Computed values

| compound | case | method | remark | initial-state ΔBE(O 1s) vs. the O mean in the defect-free film [eV] | initial-state O 1s core-level shift (CLS) from the same atom's binding energy in the pristine structure [eV] |
|---|---|---|---|---|---|
| a-InGaZnO4 cooled at a rate of 270 × 10¹² K/s | O atom (bonded to 1 In, 1 Ga and 1 Zn; 2.82 Å from the defect) at an O vacancy (charge 0; the missing O was bonded to 2 In and 1 Zn; nearest metals Zn at 1.7 Å, In at 1.9 Å, In at 2.4 Å, Zn at 2.9 Å and Zn at 3.1 Å) | r2SCAN | not checked against measurements; a learned potential made the glass; with the core hole its sign may differ | -0.27 | 0.03 |